Computed values

ZnSn2O3, 2D sheet
functional: HSE06 hybrid DFT
calculated smallest valence-to-conduction band gap at the same k-point: 3.111 eV